DFT results

Formula  Space group  Case  Functional  Remark  Result
Si(111) surface covered with adsorbed hydrogen  -  reaction Ga(CH3)3(g) + H* → Ga(CH3)2* + CH4(g) (exchange with a surface group; the two bonds swap partners) at a surface Si atom, 1.15 nm² slab cell  r2SCAN+rVV10  -  new Ga-Si bond length in the product 2.41 angstrom
monoclinic hafnium(IV) oxide  P2_1/c  substitutional lanthanum on the hafnium site adjacent to substitutional scandium on the hafnium site, charge -1, spin 1/2, about C1 symmetry, nucleus: La with 7 O at 2.23 to 2.47 Å, part of the defect, 2.35 Å from the atom with the most spin  HSE06  this charge is never the stable one; the isotropic part lacks core polarization  ¹³⁹La isotropic hyperfine coupling constant 145 MHz; anisotropic HF constant b of ¹³⁹La (defined by A∥ = a + 2b) 38.1 MHz